First-principles data

NiRuAl3 (Cmmm), 1 + 1 superlattice; PBEsol; formation energy -0.57 eV/atom
Ti4Fe3Ir (P4/mmm); BEEF-vdW (remark: doubtful: it includes the strain energy of another functional's geometry); formation energy -0.50 eV/atom
Cr3Mo3Ge2 (R-3), 2 + 2 superlattice; PBEsol; formation energy -0.14 eV/atom
Ta3Zn (Pm-3n); SevenNet-0 (machine-learned potential); formation energy 0.01 eV/atom
Ba4Pt2AuZn (P-6m2); HSE06 (remark: doubtful: it includes the strain energy of another functional's geometry); formation energy -0.64 eV/atom
NbRu2Zn (P4/mmm); RPA@r²SCAN; formation energy -0.30 eV/atom
ordered GeS0.5Te0.5 (Pm); r²SCAN+rVV10; formation energy -0.09 eV/atom
Co5Cu (P-6m2); SevenNet-l3i5 (machine-learned potential); formation energy 0.01 eV/atom
ordered ZrSnS2.5SeTe0.5 (P3m1), 2 + 2 superlattice; BEEF-vdW (remark: doubtful: it includes the strain energy of another functional's geometry); formation energy -0.87 eV/atom
Cu5Au5Sn2 (P2), 1 + 1 superlattice; SevenNet-0 (machine-learned potential); formation energy -0.02 eV/atom
Ta2Cu3Ni3 (P-6m2); MACE-MPA-0 (machine-learned potential); formation energy -0.08 eV/atom
MnFeW2P4 (P-3m1), 1 + 1 superlattice; PBEsol; formation energy -0.57 eV/atom
ordered CsCuS0.5Se0.5 (Amm2); r²SCAN; formation energy -0.89 eV/atom
ordered Ta0.5Nb0.5S2 (P3m1), 2 + 2 superlattice; optB88-vdW (remark: doubtful: it includes the strain energy of another functional's geometry); formation energy -1.28 eV/atom
ordered AgIn0.5Ga0.5O2 (P2/c), 2 + 2 superlattice; PBEsol; formation energy -1.20 eV/atom
Zn4S2SeTe (I-4); PBEsol; formation energy -0.65 eV/atom